Calculated properties

orthorhombic palladium monogermanide, (110) surface plane, thickness t = 9.1 Å by r2SCAN+SOC (remark: doubtful: it includes the strain energy of another functional's geometry) -> surface energy 1.28 J/m^2
BaPdZn$_2$ in Cmcm, (001) surface plane, thickness t = 3.8 Å by DFT (LDA) (remark: doubtful: it includes the strain energy of another functional's geometry) -> surface energy 0.83 J/m^2
CsNa$_2$F$_3$ in Immm, (010) surface plane, thickness t = 4.6 Å by SevenNet-l3i5 (machine-learned potential) -> surface energy 0.26 J/m^2
ZrV$_2$ in P6$_3$/mmc, (10$\bar{1}$0) surface plane, thickness t = 13.4 Å by DFT-PBEsol -> surface energy 2.17 J/m^2
V$_2$WRh in P4/mmm, (110) surface plane, thickness t = 8.6 Å by r2SCAN+SOC (remark: doubtful: it includes the strain energy of another functional's geometry) -> surface energy 2.68 J/m^2
Ca5Ag4Zn in P4/mmm, (110) surface, 7.8 Å film by DFT-PBEsol -> surface energy 0.72 J/m^2
aluminum sulfide (Al$_2$S$_3$) in C2/m, (100) surface plane, thickness t = 14.9 Å by HSE12 (remark: doubtful: it includes the strain energy of another functional's geometry) -> surface energy 0.19 J/m^2
CoOsF$_6$ in R$\bar{3}$, (11$\bar{2}$0) surface plane, thickness t = 10.4 Å by DFT-PBEsol -> surface energy 0.91 J/m^2
HfNb$_2$Mo in P4/mmm, (110) surface plane, thickness t = 9.1 Å by TM (remark: doubtful: it includes the strain energy of another functional's geometry) -> surface energy 2.40 J/m^2
VRu$_3$Ge$_2$ in P4/mmm, (101) surface plane, thickness t = 5.7 Å by DFT-PBEsol -> surface energy 2.32 J/m^2
tetragonal Cu2 Dy1 Si2(100) slab in I4/mmm, 3.9 Å thick layer by DFT (r2SCAN) (remark: doubtful: the cell isn't fully relaxed) -> surface energy 1.58 J/m^2
Ta$_5$Mo$_4$ in I4/mmm, (100) surface plane, thickness t = 19.3 Å by DFT-PBEsol -> surface energy 3.71 J/m^2
Co$_2$Pd$_3$Ni$_2$ in R3m, (11$\bar{2}$0) surface plane, thickness t = 6.5 Å by EAM (force field) -> surface energy 1.83 J/m^2
Sr2SnSb2 in P4/mbm, (100) surface, 4.1 Å film by DFT-PBEsol -> surface energy 0.62 J/m^2
Y3Cu4Zn2 in C2/m, (010) surface, 6.4 Å film by DFT-PBEsol -> surface energy 1.46 J/m^2
Zr$_3$N$_2$ in R3m, (11$\bar{2}$0) surface plane, thickness t = 4.8 Å by hybrid DFT (HSE06) (remark: doubtful: it includes the strain energy of another functional's geometry) -> surface energy 2.21 J/m^2
RbScO$_2$ in I$\bar{4}$2d, (110) surface plane, thickness t = 10.5 Å by DFT-PBEsol -> surface energy 0.98 J/m^2
ScPdCuSn in F-43m, (110) surface, 6.8 Å film by DFT (r2SCAN) -> surface energy 1.26 J/m^2
CuGe in P6$_3$/mmc, (11$\bar{2}$0) surface plane, thickness t = 11.3 Å by DFT (LDA) (remark: doubtful: it includes the strain energy of another functional's geometry) -> surface energy 1.43 J/m^2
La$_3$IrSn$_3$Ge$_2$ in P$\bar{6}$2m, (10$\bar{1}$0) surface plane, thickness t = 13.2 Å by DFT (r2SCAN) (remark: doubtful: the cells may differ in a second way, such as a distortion that only some of them made, so their differences needn't come from the stated change) -> surface energy 0.54 J/m^2
TaNb$_2$C$_2$ in R$\bar{3}$m, (11$\bar{2}$0) surface plane, thickness t = 7.8 Å by DFT (r2SCAN) -> surface energy 3.33 J/m^2
CsVSe$_3$ in C222$_1$, (110) surface plane, thickness t = 6.5 Å by r2SCAN+SOC (remark: doubtful: it includes the strain energy of another functional's geometry) -> surface energy 0.15 J/m^2
Ti3CrN4 in R-3m, (11-20) surface, 4.5 Å film by DFT-PBEsol -> surface energy 2.98 J/m^2
Zr$_2$Zn$_3$ in Fdd2, (100) surface plane, thickness t = 6.9 Å by DFT (r2SCAN) -> surface energy 1.80 J/m^2